m-zirconia, Nb on the Zr site adjacent to an O-site vacancy, charge 0, spin 1/2, on the O site with 4 Zr at a mean 2.21 Å, about C1 symmetry, nucleus: Nb with 6 O at 2.04 to 2.26 Å, part of the defect and with the most spin; HSE (remark: transition-metal guests' couplings missed their lab check; the orbital term is left out, and may be large); anisotropic hyperfine constant b of ⁹³Nb (A∥ = a + 2b) -90.3 MHz